Compound	Theory	Remark	Reaction enthalpy at 298 K [kJ/mol]
gas-phase reaction OCHNCO → NHCO + CO	optB88-vdW//PBE0-D3(BJ)	not checked against measurements	24.5